Computed values

[r²SCAN] Al substituting for Co at the coincidence interface of CoAl(110) with Si-terminated 3C-SiC(111), substituting on the most compressed Co site, one antisite atom per 0.90 nm², matched at 8:11 surface cells, rotated by 12.4°, SiC strained by 3.1% and -3.3% (remark: not checked against measurements; an idealized interface, with no sites tried inside the SiC; the host has moments that may be an artifact; may not be fully relaxed; the interface was relaxed in a higher electronic state): energy of the segregated solute minus that of the solute on a substitutional site in bulk CoAl = -0.15 eV
[r²SCAN] titanium-doped Hf0.5Zr0.5O2, monoclinic P21/c polymorph, 6.25% cation-site doping, clamped to the polar phase's (111) plane at -1% biaxial strain, in its own lowest orientation, one quasi-random Hf15Zr15Ti2O64 cell (remark: not checked against measurements; the monoclinic phase is strongly distorted): direction-averaged clamped-strain static permittivity = 24.0, static out-of-plane κ at fixed strain, long axis ≈55° and twofold axis ≈55° from the film normal, normal within its acute angle = 21.6, mean optical dielectric constant = 4.78, lowest eigenvalue of the clamped static dielectric tensor = 16.6, intermediate principal value of the clamped static dielectric tensor = 23.8, largest principal static dielectric constant at fixed strain = 31.5
[rev-vdW-DF2] Co(iPr-dad)2 adsorbed on Co/Si-terminated CoSi(100), iPr-dad: 1,4-diisopropyl-1,4-diazabutadiene (remark: an adsorbed state has a lower form, perhaps behind a barrier): change in zero-point energy upon adsorption = 0.02 eV, q_Bader(ads) = -0.36 e, change in work function due to adsorption of one adsorbate per 1.56 nm² = -1.35 eV, highest harmonic vibrational frequency of the adsorbate = 3103 cm⁻¹
[RPBE] a single Ni adatom at an A step (with a square microfacet) of Co(0001) (remark: the same calculation in r2SCAN+rVV10 missed its lab check on barriers): Ed on the upper terrace (hop mechanism) = 0.149 eV, migration barrier along the step bottom, by hopping = 0.439 eV, hopping barrier for interlayer transport down the step, measured from the upper-edge site = 0.616 eV, additional step-edge barrier for hopping down, taken as descent saddle energy minus terrace saddle energy = 0.448 eV, activation energy for step descent via the exchange mechanism, starting at the upper edge = 0.433 eV, Ehrlich–Schwoebel barrier for exchange (step-descent saddle energy minus terrace saddle energy) = 0.265 eV
[r2SCAN with HSE06 band edges + a hydrogenic model with r2SCAN's band mass] zinc-blende BP, Cu interstitial defect, in the growth that favours it most, with chemical potentials relative to the elements of 0 eV for Cu (remark: a lower state may be missing; not checked against measurements): charge-state 0 formation energy (EF at the VB maximum) = 4.93 eV
[HSE06 on r2SCAN geometries] amorphous In-Ga-O with In:Ga = 3:1, O atom (neighbours Ga at 1.80 Å (which has 4 O), In at 2.12 Å (6 O), In at 2.16 Å (5 O); 5.28 Å from the defect) at an O vacancy holding one H (charge 0; as H on metal; the missing O was bonded to 2 In and 2 Ga; nearest metals Ga at 2.0 Å, In at 2.3 Å, Ga at 2.4 Å, In at 2.4 Å and Ga at 3.4 Å) (remark: a learned potential made the glass; it may ionize in a larger cell; this form is never the stable one in HSE06): s-channel spin population in the atom's projector augmented-wave sphere = 0.007 electrons, p component of the local spin magnetization in the PAW sphere = 0.050 electrons
[harmonic transition-state theory on rev-vdW-DF2] the reaction Ru(CH3NC(CH2)NCH3)(Me-amd)* → Ru(Me-amd)* + CH3NC(CH2)NCH3* on Ru(10-11), Me-amd: N,N'-dimethylacetamidinate (remark: this method missed its lab check on barriers; no saddle was found on the path): log10 of the forward rate constant in s⁻¹ at 200 °C = -4.2, log10 of the forward rate constant in s⁻¹ at 300 °C = -0.9, log10 of the forward rate constant in s⁻¹ at 400 °C = 1.5, log10 of the site-normalized backward rate constant in s⁻¹ at unit coverages, 300 °C = 0.6
[scalar-relativistic MP2] isolated neutral Ar–As diatomic system, lowest electronic state found, head-on collision, by centre-of-mass energy (remark: not checked against measurements): internuclear separation at closest approach for E = 1 eV = 2.525 Å, internuclear separation at closest approach for E = 3 eV = 2.075 Å, internuclear separation at closest approach for E = 10 eV = 1.616 Å, internuclear separation at closest approach for E = 30 eV = 1.323 Å, internuclear separation at closest approach for E = 100 eV = 1.023 Å, internuclear separation at closest approach for E = 300 eV = 0.751 Å